At the SevenNet-l3i5 (machine-learned potential) level, tetragonal CuO (P4_2/mmc, no. 131) (+2.4% biaxial strain in the (001) plane) shows an E_strain of 7.020 meV/atom and a mean in-plane normal stress in the tension-positive convention of 4.160 GPa.